{"formula": "CuAu-I ordered InGaAs2", "sg": "P-4m2", "case": "Ni migration by the interstitial mechanism, an ordered alloy, path: the lowest for long-range travel, charge 0", "xc": "PBEsol", "remark": "a rival form or path lies close; not checked against measurements", "lowest principal value of the saddle's elastic dipole less the ground state's orientation average (positive if it expands the crystal) [eV]": -1.7, "middle principal value of the saddle's elastic dipole less the ground state's orientation average (positive if it expands the crystal) [eV]": -1.3, "highest principal value of the saddle's elastic dipole less the ground state's orientation average (positive if it expands the crystal) [eV]": 0.9}